formula & case & method & remark & result \\
\hline
(101) surface of α-cristobalite SiO$_2$ with 4.9 Q³ silanols per nm² & reaction B-O-H* + TiCl4 → B-O-TiCl3* + HCl (next cycle's ligand exchange; following O-H* + BCl3 → O-BCl2* + HCl and then O-BCl2* + H2O → O-BCl(OH)* + HCl and then O-BCl(OH)* + H2O → O-B(OH)2* + HCl; the grafted B is bonded to one O of the surface), A$_{cell}$ = 1.63 nm² & r²SCAN+rVV10 & not checked against measurements & adsorption energy before reaction (negative if bound) -0.71 eV; reaction energy (from the separated reactants to the separated products) 0.26 eV; reaction energy (from the separated reactants to the separated products, at the best site found) -0.04 eV; reaction energy (from the separated reactants to the adsorbed products, before desorption) -0.13 eV; desorption energy of the gaseous product 0.39 eV \\
Si(111):Cl with one Cl per top Si & etch step Cl(g) → Cl (on the site's own Si), with the surface's Si-Si and Si-Si (the named bond) parted, and Si-Cl formed (the first reaction of Cl• near the Si-Si back bond of (*Si)2SiCl2; once the site has reacted with 1 Cl2), 1.15 nm² slab cell & rev-vdW-DF2//r²SCAN+rVV10 & not checked against measurements; an adsorbed atom starts beneath the surface; includes the strain of a crowded layer; without the halogen atom's spin-orbit coupling & adsorption energy before reaction (negative if bound) -0.52 eV \\
H-terminated Ge(100)-(2×1) with one H per dimer atom & reaction Ge-H* + SiH2Cl2 → Ge-SiH2Cl* + HCl (ligand exchange on a hydrogen-ended surface), in-plane supercell area 1.28 nm² & HSE06-D3(BJ)//r²SCAN+rVV10 & not checked against measurements & adsorption energy before reaction (negative if bound) -0.44 eV; reaction energy (from the separated reactants to the separated products) 0.32 eV; reaction energy (from the separated reactants to the adsorbed products, before desorption) 0.06 eV; desorption energy of the gaseous product 0.26 eV \\